formula	space group	system	theory	remark	result
CH2CCH* → CHCCH* + H* on the Mo/Si-terminated (110) surface of tetragonal MoSi2	-	-	RPBE//rev-vdW-DF2	-	barrier height from the adsorbed reactant to the transition state 0.87 eV
bare (1-102)-oriented α-Al2O3 surface	-	etch step *AlF + HF(g) → *AlF-F + H (on 1 O), where F is shared with Al (HF splitting its H-F bond; once the site has reacted with 1 HF), in-plane cell area of 1.22 nm²	r²SCAN+rVV10	charges from the smooth valence density	total Bader charge of the atoms that came from the gas (after the step, with any gaseous product gone) -0.21 e
potassium-doped Hf0.5Zr0.5O2, antipolar orthorhombic phase (Pbca), 6.25% of cation sites doped, 4.69% of oxygen sites vacant as compensation	-	stress-free, Hf15Zr15K2O61 SQS supercell, one configuration	r²SCAN+rVV10	-	V/N_cation 33.72 Å^3
wurtzite GaN	P63mc	nearest-neighbor Al_{Ga}–V_{N} pair, N↑ − N↓ equivalent to 0 μB at q = +3 and 1 μB at q = +2	DD-r²SCAN + one-dimensional multiphonon theory with HSE06 coupling	one charge is never the lowest (negative U); the pair isn't bound at some charges; other routes probably dominate; the repulsion is overstated; depends on where the coupling is taken; such values missed their lab check badly, and real capture can be far faster	hole capture cross section by direct multiphonon emission at 300 K for the defect in charge state +2 2.2e-21 cm²
gas-phase abstraction from SiH2Cl2 by atomic bromine to form SiHCl2 and HBr	-	-	transition-state theory with Eckart tunneling on PW6B95-D3(BJ)//ωB97X-D3(BJ)	-	common logarithm of the high-pressure limiting rate coefficient in cm³ molecule⁻¹ s⁻¹ at 100 °C -11.9; common logarithm of the high-pressure limiting rate coefficient in cm³ molecule⁻¹ s⁻¹ at 200 °C -11.5; common logarithm of the high-pressure limiting rate coefficient in cm³ molecule⁻¹ s⁻¹ at 300 °C -11.3; common logarithm of the high-pressure limiting rate coefficient in cm³ molecule⁻¹ s⁻¹ at 400 °C -11.1
(001)-oriented monoclinic HfO2 on amorphous SiO2	-	Si atom (bonded to 3 O at 1.67 to 1.74 Å and 1 Hf at 2.82 Å; 1.3 Å from the defect's centre; 0.7 Å into the amorphous SiO2 from the interface) at an O vacancy (charge 0; 0.6 Å into the amorphous SiO2 from the interface) in a stack	HSE	one small model of the interface	IAO partial charge on Si in the ground state 1.09 e
an O vacancy near the interface of Al2O3 on In-terminated InP(001)	-	3.5 Å into the amorphous Al2O3 from interface 1, the upper cation-terminated (001) face of InP against Al2O3, at a site bonded to 3 Al, Fermi level at the VBM of InP, against O2 molecules	r²SCAN	one site in one model; not checked against measurements	E_f (q = +1) 6.39 eV; E_f (q = 0) 6.98 eV
m-HfO2	-	nearest-neighbor Ba_{Hf}–F_{i} pair, spin-1/2 center with charge 0 and roughly C1 symmetry	PBEsol on HSE06 geometries	a lower, rearranged state exists	net spin magnetization summed over all Ba sites 0.04 electrons; net spin magnetization summed over all F sites 0.00 electrons; net spin magnetization summed over all Hf sites -0.02 electrons; net spin magnetization summed over all O sites 0.98 electrons